[PBEsol] BAlAsSb (P3m1): density of states within about 0.2 eV of the Fermi level = 0.253 states/eV per atom, mean Fermi velocity = 5.342 10⁵ m/s
[PBE] CoNiGeSi (P21/m): density of states within about 0.2 eV of the Fermi level = 0.408 states/eV per atom